DFT results

At the PET-OMat-S (machine-learned potential) level, a neutral Gd vacancy (VGd) in cubic Fe2Gd in Fd-3m, #227 (24-atom cell, Fe-rich growth conditions) shows a defect formation energy of 1.65 eV.
At the HSE12s level, a neutral Si vacancy (VSi) (4-fold site) in tetragonal Fe4ZrCaSi4 in P4/mmm, #123 (supercell of 40 atoms) (remark: doubtful) shows a net spin moment of the cell of 41.5 μB.
According to DFT (LDA), hexagonal AlFe3Sc2 in P63/mmc, #194 has a density of states within about 0.4 eV of the Fermi level of 1.071 states/eV per atom, a spin polarisation near the Fermi level of -15.08 % and a largest spin moment on one atom of 1.435 μB.
At the DFT (LDA) level, rhombohedral AgNi6S8 in R-3, #148 shows a density of states within about 0.4 eV of the Fermi level of 0.587 states/eV per atom.
According to DFT-r2SCAN, triclinic Cu4Ag4PtRu5 in P-1, #2 has an energy of formation of 0.24 eV per atom.
According to r²SCAN+rVV10, the (10-11) surface of rhombohedral Sn4AgCo2 in R-3m, #166 (10.7 Å slab) (remark: doubtful: it includes the strain energy of another functional's geometry) has a surface energy of 1.18 J/m².
According to DFT-HSE06, the (11-20) surface of trigonal Fe2Si in P-3m1, #164 (7.8 Å slab) has a theoretical band gap of 0.00 eV.
At the BLYP level, Sb substituting for Cr in TiCr2 in Fd-3m (1 in 16) shows a density of states within about 0.4 eV of the Fermi level of 0.887 states/eV per atom.